Calculated properties

HSE06 ΔSCF on r²SCAN+rVV10 geometries predicts that a surface Zn atom (bonded to 2 F and O, and to S of the adsorbate; 0.2 Å below the adsorbate-free surface's top heavy atom) beside intact adsorbed EtSH on wurtzite ZnO(101̄0) bearing 11.9 F per nm² after fluorination (adsorbate coverage of 0.75 per nm²) (remark: its lab check passed, but had no case like this; the surface is metastable, as it has a lower form; a bond of the surface opens) has a Zn 2p3/2 CLS relative to the substrate component of 0.85 eV.